Formula	Method	Result
gas-phase reaction NiBr2 + H2 → NiHBr + HBr	PBE0-D3(BJ)	magnitude of the imaginary vibrational frequency at the first-order saddle point 392 1/cm; transition-state H-H bond length (bond being broken) 1.850 Å; transition-state Ni-Br bond length (bond being broken) 2.637 Å; Br-H distance of the forming bond at the TS 1.452 Å; Ni-H distance of the forming bond at the TS 1.536 Å
the gas-phase reaction PH2(OH) → PH + H2O	PBE0-D3(BJ)	magnitude of the imaginary vibrational frequency at the first-order saddle point 1409 1/cm; transition-state P-H bond length (bond being broken) 1.623 Å; transition-state P-O bond length (bond being broken) 1.949 Å; O-H distance of the forming bond at the TS 1.179 Å
the gas-phase reaction Zr(NHMe)4 → ZrH(NHMe)3 + HN=CH2	ωB97M-V	magnitude of the imaginary vibrational frequency at the first-order saddle point 237 1/cm; transition-state C-H bond length (bond being broken) 1.910 Å; transition-state Zr-N bond length (bond being broken) 2.431 Å; Zr-H distance of the forming bond at the TS 1.957 Å
the gas-phase reaction SeH(NCO) → Se + HNCO	PBE0-D3(BJ)	magnitude of the imaginary vibrational frequency at the first-order saddle point 1307 1/cm; transition-state Se-H bond length (bond being broken) 1.649 Å; transition-state Se-N bond length (bond being broken) 2.023 Å; N-H distance of the forming bond at the TS 1.270 Å
gas-phase reaction SiH3OC(CF3)(CHC(CF3)(O)) → SiHOC(CF3)(CHC(CF3)(O)) + H2	ωB97M-V	abs(ν$_{imag}$) at the TS 1364 1/cm; shortest Si-H distance in the transition state (breaking bond) 1.498 Å; longest Si-H distance in the transition state (breaking bond) 1.694 Å; H–H distance at the transition state (forming bond) 1.203 Å
gas-phase reaction W(NMe2)6 + NH3 → W(NH2)(NMe2)5 + HNMe2	PBE0-D3(BJ)	magnitude of the imaginary vibrational frequency at the first-order saddle point 777 1/cm; transition-state N-H bond length (bond being broken) 1.175 Å; transition-state W-N bond length (bond being broken) 2.431 Å; N-H distance of the forming bond at the TS 1.315 Å; W-N distance of the forming bond at the TS 2.298 Å
gas-phase reaction AlH3 → AlH + H2	PBE0-D3(BJ)	magnitude of the imaginary vibrational frequency at the first-order saddle point 1209 1/cm; shortest Al-H distance in the transition state (breaking bond) 1.582 Å; longest Al-H distance in the transition state (breaking bond) 1.779 Å; H-H distance of the forming bond at the TS 1.461 Å
the gas-phase reaction Hf(MeCp)Et3 → Hf(MeCp)HEt2 + C2H4	ωB97M-V	magnitude of the imaginary vibrational frequency at the first-order saddle point 220 1/cm; transition-state C-H bond length (bond being broken) 1.881 Å; transition-state Hf-C bond length (bond being broken) 2.546 Å; Hf-H distance of the forming bond at the TS 1.883 Å
gas-phase reaction GeH3(OH) → GeH2 + H2O	PBE0-D3(BJ)	magnitude of the imaginary vibrational frequency at the first-order saddle point 1485 1/cm; transition-state Ge-H bond length (bond being broken) 1.611 Å; transition-state Ge-O bond length (bond being broken) 2.022 Å; O-H distance of the forming bond at the TS 1.381 Å
gas-phase reaction ZnH(NEt2) → Zn + HNEt2	PBE0-D3(BJ)	magnitude of the imaginary vibrational frequency at the first-order saddle point 1106 1/cm; transition-state Zn-H bond length (bond being broken) 1.635 Å; transition-state Zn-N bond length (bond being broken) 2.051 Å; N-H distance of the forming bond at the TS 1.800 Å
gas-phase reaction Si(NMe2)3(OEt) → Si(NMe2)3(OH) + C2H4	PBE0-D3(BJ)	magnitude of the imaginary vibrational frequency at the first-order saddle point 1950 1/cm; transition-state C-H bond length (bond being broken) 1.369 Å; transition-state O-C bond length (bond being broken) 1.927 Å; O-H distance of the forming bond at the TS 1.289 Å
gas-phase reaction ZnH(NiPr2) → ZnH(NHiPr) + propene	PBE0-D3(BJ)	magnitude of the imaginary vibrational frequency at the first-order saddle point 959 1/cm; transition-state C-H bond length (bond being broken) 1.719 Å; transition-state N-C bond length (bond being broken) 1.550 Å; N-H distance of the forming bond at the TS 1.144 Å
the gas-phase reaction Ga(tBu)3 + H2O → Ga(tBu)2(OH) + isobutane	PBE0-D3(BJ)	magnitude of the imaginary vibrational frequency at the first-order saddle point 1327 1/cm; transition-state O-H bond length (bond being broken) 1.220 Å; transition-state Ga-C bond length (bond being broken) 2.315 Å; C-H distance of the forming bond at the TS 1.453 Å; Ga-O distance of the forming bond at the TS 2.027 Å
gas-phase reaction InCl2(NiPr2) → InCl2(NHiPr) + propene	PBE0-D3(BJ)	magnitude of the imaginary vibrational frequency at the first-order saddle point 1294 1/cm; transition-state C-H bond length (bond being broken) 1.650 Å; transition-state N-C bond length (bond being broken) 1.560 Å; N-H distance of the forming bond at the TS 1.166 Å
gas-phase reaction Bi(OMe)3 + H2O → Bi(OH)(OMe)2 + MeOH	PBE0-D3(BJ)	magnitude of the imaginary vibrational frequency at the first-order saddle point 520 1/cm; transition-state O-H bond length (bond being broken) 1.313 Å; transition-state Bi-O bond length (bond being broken) 2.295 Å; O-H distance of the forming bond at the TS 1.118 Å; Bi-O distance of the forming bond at the TS 2.303 Å
gas-phase reaction SeH(iBu) → SeH2 + Me2C=CH2	PBE0-D3(BJ)	magnitude of the imaginary vibrational frequency at the first-order saddle point 1612 1/cm; transition-state C-H bond length (bond being broken) 1.277 Å; transition-state Se-C bond length (bond being broken) 2.784 Å; Se-H distance of the forming bond at the TS 1.991 Å